DFT results

When ScHfIrRh in F-43m, #216 is calculated with PBEsol, the heat of formation is -0.96 eV per atom.
We ran r²SCAN on HfWB2 in Amm2, #38 and found that its heat of formation is -0.70 eV per atom.